Calculated properties

formula	symmetry	theory	result
strontium niobium oxide (Sr2Nb5O9)	P4/mmm	r²SCAN	unscreened Drude plasma energy 3.09 eV; minimum unscreened ħω_p over polarizations 1.33 eV; lowest bulk plasmon energy 13.32 eV; interband absorption edge 0.53 eV; solar absorptance of an opaque sample 61 %; visible light transmission (VLT) through a 10 nm film 50 %
La6In2ON	Fm-3m	r2SCAN+rVV10	unscreened Drude plasma energy 3.15 eV; lowest bulk plasmon energy 9.01 eV; plasmonic quality factor −ε_1/ε_2 at 633 nm 0.38; solar absorptance of an opaque sample 44 %; visible light transmission (VLT) through a 10 nm film 30 %; avg. Im ε_inter for λ from 800 to 2500 nm 25
scandium hafnium copper germanide (ScHfCu2Ge2)	P3m1	r²SCAN	unscreened Drude plasma energy 3.05 eV; minimum unscreened ħω_p over polarizations 2.49 eV; lowest bulk plasmon energy 16.51 eV; solar absorptance of an opaque sample 49 %; visible light transmission (VLT) through a 10 nm film 22 %; hyperbolic bandwidth 0.00 eV
CaRh6SiAs3	P-6m2	r²SCAN	unscreened Drude plasma energy 3.22 eV; minimum unscreened ħω_p over polarizations 2.97 eV; lowest bulk plasmon energy 19.86 eV; solar absorptance of an opaque sample 46 %; visible light transmission (VLT) through a 10 nm film 22 %; hyperbolic bandwidth 0.00 eV
calcium copper silicide (CaCu4Si2)	Cmmm	r²SCAN	unscreened Drude plasma energy 6.56 eV; minimum unscreened ħω_p over polarizations 6.27 eV; lowest bulk plasmon energy 14.77 eV; plasmonic quality factor −ε_1/ε_2 at 633 nm 0.70; solar absorptance of an opaque sample 35 %; visible light transmission (VLT) through a 10 nm film 45 %
intermetallic Zr2Pt2Zn	P4/mbm	r²SCAN	unscreened Drude plasma energy 4.28 eV; minimum unscreened ħω_p over polarizations 3.55 eV; lowest bulk plasmon energy 13.60 eV; solar absorptance of an opaque sample 41 %; visible light transmission (VLT) through a 10 nm film 26 %; hyperbolic bandwidth 0.00 eV
intermetallic Mg2GaAl	C2/m	r²SCAN	unscreened Drude plasma energy 8.37 eV; minimum unscreened ħω_p over polarizations 7.85 eV; lowest bulk plasmon energy 13.32 eV; plasmonic quality factor −ε_1/ε_2 at 633 nm 0.71; solar absorptance of an opaque sample 19 %; visible light transmission (VLT) through a 10 nm film 11 %
scandium cobalt gallium silicide (Sc3CoGa3Si2)	P-62m	r²SCAN	unscreened Drude plasma energy 2.97 eV; minimum unscreened ħω_p over polarizations 2.88 eV; lowest bulk plasmon energy 15.61 eV; solar absorptance of an opaque sample 49 %; visible light transmission (VLT) through a 10 nm film 20 %; hyperbolic bandwidth 0.00 eV
intermetallic Hf2Ru3Ir3	Pmmm	r²SCAN	unscreened Drude plasma energy 6.07 eV; minimum unscreened ħω_p over polarizations 5.62 eV; lowest bulk plasmon energy 13.73 eV; plasmonic quality factor −ε_1/ε_2 at 633 nm 0.46; solar absorptance of an opaque sample 31 %; visible light transmission (VLT) through a 10 nm film 21 %
intermetallic Ti2Mo	I4/mmm	r²SCAN	unscreened Drude plasma energy 4.63 eV; minimum unscreened ħω_p over polarizations 3.50 eV; lowest bulk plasmon energy 10.67 eV; solar absorptance of an opaque sample 40 %; visible light transmission (VLT) through a 10 nm film 18 %; hyperbolic bandwidth 0.00 eV
intermetallic Sr3MgIn	Cmcm	r²SCAN	unscreened Drude plasma energy 2.44 eV; minimum unscreened ħω_p over polarizations 2.35 eV; lowest bulk plasmon energy 9.38 eV; plasmonic quality factor −ε_1/ε_2 at 633 nm 0.79; solar absorptance of an opaque sample 37 %; visible light transmission (VLT) through a 10 nm film 44 %
CaCu4Zn4	I4/m	r²SCAN	unscreened Drude plasma energy 5.95 eV; minimum unscreened ħω_p over polarizations 5.42 eV; lowest bulk plasmon energy 11.24 eV; plasmonic quality factor −ε_1/ε_2 at 633 nm 1.6; solar absorptance of an opaque sample 24 %; visible light transmission (VLT) through a 10 nm film 41 %